DFT results

Task: estimate the vdW-DF3-opt2 result for HfZr₂S₃Se₃ (space group P3m1).
Answer: orientationally averaged effective hole mass (harmonic average) 0.292 mₑ

Q: What does GLLB-SC give for Tl₂PbGeBr₆ (space group R3)?
A: The orientationally averaged effective hole mass (harmonic average) is 0.392 mₑ.

Q: What does r²SCAN+rVV10 give for Tl₃OCl (space group C2/m)?
A: The orientationally averaged effective hole mass (harmonic average) is 0.290 mₑ.

Q: What does rev-vdW-DF2 give for CsLiSnBr₆ (space group P312) (remark: doubtful)?
A: The orientationally averaged effective hole mass (harmonic average) is 3.957 mₑ.

Task: estimate the PBEsol result for RbKAu₄P₂ (space group I-4).
Answer: orientationally averaged effective hole mass (harmonic average) 0.175 mₑ, GH 5.02 GPa, Hill-averaged Young's modulus 14.36 GPa, C11 39.46 GPa and C12 15.74 GPa

Q: What does PBEsol give for K₄TlF₅ (space group I4) (remark: doubtful)?
A: The orientationally averaged effective hole mass (harmonic average) is 1.166 mₑ.

Task: estimate the r2SCAN result for Ga₄AlP₃As₂ (space group R3m).
Answer: orientationally averaged effective hole mass (harmonic average) 0.200 mₑ

Q: What does PBEsol give for KZnSO₄F (space group C2/c) (remark: doubtful)?
A: The orientationally averaged effective hole mass (harmonic average) is 3.254 mₑ.

Task: estimate the r²SCAN+D3(BJ) result for Ag2ZrCl6 (space group R-3) (remark: doubtful).
Answer: orientationally averaged effective hole mass (harmonic average) 2.228 mₑ

Task: estimate the AM05 result for Ca₂SrTi₂O₇ (space group I4/mmm).
Answer: orientationally averaged effective hole mass (harmonic average) 1.256 mₑ

Task: estimate the PBEsol result for LuIn₂Ga₂N₅ (space group Imm2).
Answer: orientationally averaged effective hole mass (harmonic average) 0.647 mₑ, GH 55.14 GPa, Hill-averaged Young's modulus 147.3 GPa, Hill-averaged Poisson ratio 0.336 and longitudinal wave speed cL in a polycrystal 5.518 km s⁻¹

Task: estimate the r²SCAN+D3(BJ)-ATM result for Cu₂ZnSiS₂Se₂ (space group Fmm2).
Answer: orientationally averaged effective hole mass (harmonic average) 0.466 mₑ

Q: What does HSEsol give for Na₂LiTl₂Br₅ (space group C2/m)?
A: The orientationally averaged effective hole mass (harmonic average) is 0.779 mₑ.

Q: What does PBEsol+U give for gallium vanadate (space group I4₁/a) (remark: doubtful)?
A: The orientationally averaged effective hole mass (harmonic average) is 3.018 mₑ.

Task: estimate the r2SCAN result for Ga₂Al₅P₇ (space group R3m).
Answer: orientationally averaged effective hole mass (harmonic average) 0.373 mₑ

Q: What does SCAN+rVV10 give for RbCs4AuP2 (space group R-3m)?
A: The orientationally averaged effective hole mass (harmonic average) is 0.803 mₑ.